- Ba8Sr7Bi8In8TiO48 [P1], (10-1) surface: DFT (r2SCAN) (remark: may be polar) surface energy per unit area 0.9 J/m2
- B20 CoSi, (210) face, non-spin-polarized: DFT (r2SCAN) surface energy per unit area 2.3 J/m2
- Fe7Al3 [C2/m], (11-2) face: DFT (r2SCAN) surface energy per unit area 2.1 J/m2
- Y6Bi17FeO36 [P1], (010) surface: DFT (r2SCAN) (remark: may be polar) surface energy per unit area 0.5 J/m2
- PbZrO4 [I41/a], (112) face: r2SCAN+rVV10 surface energy per unit area 1.3 J/m2
- Zn2GeSiN4 [P21], (10-1) face: DFT (r2SCAN) surface energy per unit area 1.9 J/m2
- ThFe5 [P6/mmm], (21-30) surface: DFT (r2SCAN) surface energy per unit area 2.0 J/m2
- Zr2ZnGa3 [Cm], (100) face: DFT (r2SCAN) surface energy per unit area 1.6 J/m2
- Sc5Bi4Se [I4/mmm], (001) face: r2SCAN+rVV10 surface energy per unit area 0.6 J/m2
- V5GaC2 [Immm], (012) face: DFT (r2SCAN) surface energy per unit area 2.7 J/m2
- Gd4Al4O11 [Pm], (001) face: DFT (r2SCAN) surface energy per unit area 1.6 J/m2
- NbMo2O6 [P42/mnm], (110) surface: DFT (r2SCAN) surface energy per unit area 1.1 J/m2
- Fe2NiB [I-4], (100) face: DFT (r2SCAN) surface energy per unit area 2.7 J/m2
- ThFe2SiC [Cmcm], (110) face, non-spin-polarized: DFT-PBEsol surface energy per unit area 2.4 J/m2
- Mn3Ni12As [Im-3m], (211) face: DFT (r2SCAN) surface energy per unit area 2.2 J/m2
- Magnéli phase V5O9, (10-2) face: DFT (r2SCAN) surface energy per unit area 0.9 J/m2
- α-Bi2Mo3O12, (001) face: DFT (r2SCAN) surface energy per unit area 0.4 J/m2
- NbSb3O7 [C2221], (010) face: DFT (r2SCAN) (remark: perhaps lowered by a distortion) surface energy per unit area 0.1 J/m2
- Lu2In [P63/mmc], (10-12) face: r2SCAN+rVV10 surface energy per unit area 1.4 J/m2
- Hg8Cd7TiO16 [C2/m], (20-1) face: DFT (r2SCAN) (remark: may be polar) surface energy per unit area 0.5 J/m2
- Zr5Al4 [P63/mcm], (0001) face: DFT (r2SCAN) surface energy per unit area 1.9 J/m2
- Sb3Te2 [R-3m], (01-15) face: r2SCAN+rVV10 surface energy per unit area 0.4 J/m2
- Sr5W3O14 [Cc], (111) surface: DFT (r2SCAN) (remark: may be polar) surface energy per unit area 1.0 J/m2
- Fe8Al [I4/mmm], (211) face: DFT (r2SCAN) surface energy per unit area 2.5 J/m2